DFT results

crystal, method, ΔE_f [eV atom⁻¹], measured
hexagonal GeSb4Te7, vdW-DF-cx, -0.14, "formation enthalpy = -135.32 kJ/mol (layered tetradymite-like, 298 K, silver-saturated, extrapolated from 455-505 K, EMF of galvanic cells)"